First-principles data

With SevenNet-l3i5 (machine-learned potential), we obtain for Ca5MgTe4S2 in C2/m an atomic volume of 28.6 Å³ per atom.

With PET-MAD-S 1.6 (machine-learned potential), we obtain for RhTa₅ in Cmmm, #65 an atomic volume of 17.1 Å³ per atom.

Calculations on In2BiSe4 in Imma with r²SCAN yield an atomic volume of 29.7 Å³ per atom.

Calculations on AuCuY₂Mg₃ in Amm2, #38 with DFT-LDA yield an atomic volume of 21.9 Å³ per atom.

Calculations on ordered Sn₀.₅Si₀.₅C₂N₄ in P4̄3m, #215 with r²SCAN yield an atomic volume of 24.2 Å³ per atom.

With HSE06+D3, we obtain for Bi2In2Sb2Se9 in C2/m an atomic volume of 27.4 Å³ per atom.

Calculations on ordered BaGe₃Te₃.₅Se₀.₅ in Cm, #8 with GGA-PBEsol yield an atomic volume of 29.5 Å³ per atom.

Calculations on PdAuIn2 in Fm-3m with r2SCAN+rVV10 yield an atomic volume of 18.3 Å³ per atom.

With GGA-PBEsol, we obtain for Hf₂MgO₅ in Cmcm, #63 an atomic volume of 13.1 Å³ per atom.

Calculations on SnZnTi₂ in I4/mmm, #139 with MACE-MPA-0 (machine-learned potential) yield an atomic volume of 17.2 Å³ per atom.

Calculations on NbV3Mo2Si4 in Amm2 with PET-MAD-S 1.6 (machine-learned potential) yield an atomic volume of 14.0 Å³ per atom.

With r²SCAN, we obtain for ZrCuTlSe₃ in Cmcm, #63 an atomic volume of 24.1 Å³ per atom.